Be4AlAsSe4 (space group I-4) | DD-r2SCANH with spin-orbit coupling | theoretical band gap: 3.1 eV
Re2PS4I2 (space group P-1) | HSE | theoretical band gap: 1.9 eV